crystal  symmetry  functional  remark  energy of mixing from Fe2Co3PtNi2 and Mn2Co3PtNi2 in the Cmmm structure [meV/atom]
MnFeCo3PtNi2  No. 10  r2SCAN+rVV10  doubtful: it includes the strain energy of another functional's geometry  -6.479